r²SCAN run on orthorhombic Ba3In2Ga2 (space group Immm, #71) finished: smallest gallium–gallium separation d_min = 2.53 Å, nearest-neighbour In–Ga distance = 2.83 Å, nearest-neighbour Ba–Ga distance = 3.59 Å
r2SCAN+rVV10 run on rhombohedral K4ZnCl6 (space group R-3c, #167) finished: conduction-band effective mass = 0.53 m_0
r²SCAN run on orthorhombic Ba3Au2In3 (space group Cmcm, #63) finished: interband contribution to ε_2 at 0.5 eV = 58, interband contribution to ε_2 at 0.75 eV = 35, interband contribution to ε_2 at 1 eV = 28, interband contribution to ε_2 at 1.25 eV = 18, interband contribution to ε_2 at 1.5 eV = 14, interband contribution to ε_2 at 2 eV = 13
r2SCAN+rVV10 run on orthorhombic ordered Cs0.5K1.5Se (space group Pmc2_1, #26) finished: m_h* along a = 2.2 m_0, effective hole mass along the crystallographic c axis = 3.8 m_0, effective hole mass parallel to b = 19 m_0